Simulation summary

r2SCAN+rVV10 run on fluorinated rutile GeO2(110), with 5.6 terminal F and 5.6 bridging F per nm², after adsorbing 7.5 HF per nm², 1.07 nm² cell (remark: a rebuilt layer, which a real surface needn't reach; from a provisional projection; sensitive to the slab's thickness) finished: bond-averaged H-O ICOHP for added H atoms with O coordination number 1 = -9.08 eV, mean ICOBI per H–O bond, added H with 1 O neighbours = 0.72